Simulation summary

Task: estimate the transition-state theory on rev-vdW-DF2//r2SCAN+rVV10 (no better than guessing on published processes) result for the initial uptake of Si2H6 with no inhibitor on Si0.5Ge0.5(100)-(2×1), with one Cl on each dimer atom versus amorphous SiO2 with 4.1 OH per nm² (precursor at 10 Pa) (remark: this method missed its lab check on sticking probabilities; first steps on ideal surfaces, not a film's selectivity; one patch of a glass that a learned potential made; the limits are for a further step that takes 1 s or no time; the slab has a lower form; this approach missed its lab check on selectivity; uptake on Cl-terminated SiGe may be too low).
Answer: lower limit of log10 of the uptake rate on Cl-terminated SiGe over that on SiO2 (400 °C) -2.8, lower limit of log10 of the uptake rate on Cl-terminated SiGe over that on SiO2 (500 °C) -2.3, lower limit of log10 of the uptake rate on Cl-terminated SiGe over that on SiO2 (600 °C) -1.9, upper limit of log10 of the uptake rate on Cl-terminated SiGe over that on SiO2 (400 °C) -0.5, upper limit of log10 of the uptake rate on Cl-terminated SiGe over that on SiO2 (500 °C) -0.3 and upper limit of log10 of the uptake rate on Cl-terminated SiGe over that on SiO2 (600 °C) -0.2